Within SevenNet-0 (machine-learned potential), Bi1 Ni4 Sn3 (space group Cm, no. 8) is found to have a G_VRH of 28.07 GPa, a modulus of elasticity (Hill average) of 77.05 GPa, an isotropic Poisson ratio (VRH) of 0.372, a longitudinal wave speed c_L in a polycrystal of 3.859 km/s, a polycrystalline transverse sound velocity of 1.741 km/s and a Debye temperature from elastic wave velocities of 223.3 K.
Bi1 S1 Sn1 (space group C2/m, no. 12) (P = 6 GPa) was studied in r2SCAN+rVV10, where its maximum first-shell Sn–neighbour separation r_max equals 2.414 Å and its volume change equals -12.96 %.
Within PBE+U, Ag16 C1 Eu6 (space group Im-3m, no. 229) is found to have a volume per atom of 22.5 Å3/atom.
Within HSE06, Cu2 Ga1 Pd4 Y1 (space group R-3m, no. 166) is found to have a calculated VBM–CBM gap of 0.00 eV.
Within r2SCAN+D3(BJ), Se3Te2 (space group Cc) (+3.6% biaxial strain in the (001) plane, other dimensions held) is found to have a harmonic average of the effective mass of holes over crystal directions of 0.825 mₑ.
LaRhSi2 (space group Cmcm) was studied in MACE-MPA-0 (machine-learned potential), where its G_VRH equals 39.58 GPa, its modulus of elasticity (Hill average) equals 104.8 GPa, its isotropic Poisson ratio (VRH) equals 0.324, its longitudinal wave speed c_L in a polycrystal equals 4.897 km/s, its polycrystalline transverse sound velocity equals 2.499 km/s and its Debye temperature from elastic wave velocities equals 309.6 K.
InSbSe4 (space group C2/m) was studied in HSE06 (remark: doubtful: it includes the strain energy of another functional's geometry), where its formation energy equals -0.17 eV per atom.
Within HSE06, NaRa2ReO6 (space group Fm-3m) is found to have a calculated VBM–CBM gap of 3.25 eV.
Within rev-vdW-DF2, ZrTe2 (zirconium(IV) telluride) (space group P6_3/mmc, no. 194) is found to have an E − E(R-3m) of 94.83 meV atom⁻¹.
Within HSE06, Ca1 F1 Mg1 P1 (space group P4/nmm, no. 129) is found to have a calculated VBM–CBM gap of 2.32 eV.
Cu1 In2 Mn1 Pt2 Ti2 (space group P-4m2, no. 115) (at the lattice parameters of Ti2MnPt2CuAl2) was studied in PBEsol, where its incompressibility equals 283 GPa.
Within MVS, Fe4 Ga1 Ge1 Ir2 (space group P-4m2, no. 115) is found to have a net magnetization of 1.49 μB per atom.